PBEsol on HSE06 geometries gives Mg on Si's site in diamond cubic Si (Fd-3m) (charge +1, spin 3/2, about Td symmetry, nucleus: Si with 4 Si at 2.33 to 2.36 Å, 3.9 Å from the atom with the most spin, mean of 12 alike) (remark: a mean over unlike nuclei or directions; the isotropic part lacks core polarization) an isotropic ²⁹Si hyperfine coupling a of 0.47 MHz and an axial ²⁹Si hyperfine coupling b (A∥ = a + 2b) of -1.02 MHz. PBEsol on HSE06 geometries gives a Cl-on-C substitution (ClC) in 4H-silicon carbide (P63mc) (4H polytype, charge 0, spin 1/2, on the hexagonal site of C, about Cs symmetry, nucleus: Si with 4 C at 1.89 to 1.90 Å and 1 Si at 2.64 Å, 2.64 Å from the atom with the most spin) (remark: the isotropic part lacks core polarization) an isotropic ²⁹Si hyperfine coupling a of -26.7 MHz and an axial ²⁹Si hyperfine coupling b (A∥ = a + 2b) of -1.31 MHz.